DFT results

PBE+U predicts that Ni7O8 (#12) (remark: the magnetic order is undecided) has a net moment of 0.5 μB/atom.

r²SCAN predicts that GdMn3B2 (#191) has a net moment of 0.0 μB/atom.

r²SCAN gives BaNb2(CN)6 (P6/mmm) (remark: the magnetic order is undecided) a net moment of 0.2 μB/atom.

GGA-PBE gives LiAlO2 (#160) a net moment of 0.0 μB/atom.

r²SCAN+rVV10 predicts that HfTeSe (#156) has a net moment of 0.0 μB/atom.

r²SCAN gives Dy6O8(O2) (C2/m) (remark: 4f moments left out) a net moment of 0.0 μB/atom.

r²SCAN+D3 predicts that LiCl·6H2O (#82) has a net moment of 0.0 μB/atom.

r²SCAN predicts that NiAl3 (Pnma) has a net moment of 0.0 μB/atom.

r²SCAN predicts that Nb3Co3Be2P (#189) has a net moment of 0.0 μB/atom.

r²SCAN gives PbSc2S4 (#62) a net moment of 0.0 μB/atom.

r²SCANh gives Ba2TiSnO6 (#225) a net moment of 0.0 μB/atom.

GGA-PBE predicts that Ti3PtB4 (#187) has a net moment of 0.0 μB/atom.

r²SCANh predicts that Li5CuSe3 (#44) has a net moment of 0.0 μB/atom.

r²SCAN gives Sc2Hf2CuP4 (#187) a net moment of 0.0 μB/atom.

r²SCAN+rVV10 gives WCS (Pmmn) a net moment of 0.0 μB/atom.

HSE gives K5Na3O4 (P-42m) a net moment of 0.0 μB/atom.